Computed values

the reaction Co(iPr-dad)2* → Co(iPr-dad)* + iPr-dad* on Si-terminated CoSi2(111) precovered with 5.4 Cl per nm², 1.49 nm² cell, iPr-dad: 1,4-diisopropyl-1,4-diazabutadiene / rev-vdW-DF2 (remark: DFT didn't follow the whole path) / Co–N distance in the transition state, breaking bond 1.93 angstrom / transition-state imaginary-mode wavenumber with immobile slab atoms, sign dropped 137 cm⁻¹ / net Bader charge of the adsorbate at the transition state 0.60 e / ΔZPE‡ (forward) -0.06 eV